With HSE06, we obtain for tetragonal LiMgP (P4/nmm) a heat of formation of -0.84 eV per atom. Calculations on TlSrF3 (R3c) with r2SCAN+rVV10 yield a heat of formation of -3.23 eV per atom. With r2SCAN+rVV10, we obtain for rhombohedral YInTe2 (R-3m) a heat of formation of -1.14 eV per atom. Calculations on orthorhombic BaAl2Se2S2 (Cccm) with HSE06 yield a heat of formation of -1.58 eV per atom.